Computed values

When orthorhombic AuBi2I3O2 [Cmme] is calculated with r2SCAN+rVV10, the E_form is -0.8 eV atom⁻¹.

When tetragonal Br7Ca3Cs3H2 [P4/mmm] is calculated with r2SCAN+rVV10, the E_form is -1.9 eV atom⁻¹.

We ran DFT (r2SCAN) on K3OsO6 [P21] and found that its E_form is -1.4 eV atom⁻¹.

When tetragonal Cd2CsCuSe3 [P4_2/mmc] is calculated with r2SCAN+rVV10, the E_form is -0.8 eV atom⁻¹.

We ran r2SCAN+U on orthorhombic ClFV [Pmma] and found that its E_form is -2.0 eV atom⁻¹.

When orthorhombic Br5Cs2Sc [Cmcm] is calculated with r2SCAN+rVV10, the E_form is -2.1 eV atom⁻¹.

We ran DFT (r2SCAN) on rhombohedral CaMn4Ni3O8 [R-3m] and found that its E_form is -1.7 eV atom⁻¹.

We ran DFT (r2SCAN) on hexagonal Co8Sn4Y3 [P6_3mc] and found that its E_form is -0.3 eV atom⁻¹.

When monoclinic Li3Lu5O9 [Pc] is calculated with hybrid DFT (HSE06), the E_form is -3.2 eV atom⁻¹.

We ran DFT (PBE) on LiLaSbAs [P4/nmm] and found that its E_form is -1.0 eV atom⁻¹.

We ran DFT (r2SCAN) on RhSbO4 [P-421m] and found that its E_form is -1.3 eV atom⁻¹.

When hexagonal Ni2S6Ta9 [P-62m] is calculated with DFT (r2SCAN), the E_form is -0.8 eV atom⁻¹.

We ran r2SCAN+rVV10 on tetragonal CuMn2P2Rb [P4/nmm] and found that its E_form is -0.5 eV atom⁻¹.

When Be2MnO3 [Cmc21] is calculated with r2SCAN+U, the E_form is -2.6 eV atom⁻¹.

When orthorhombic BaGa2Te4 [Cccm] is calculated with r2SCAN+rVV10, the E_form is -0.9 eV atom⁻¹.

When tetragonal CS2Si2 [I-4m2] is calculated with HSEsol, the E_form is -0.5 eV atom⁻¹.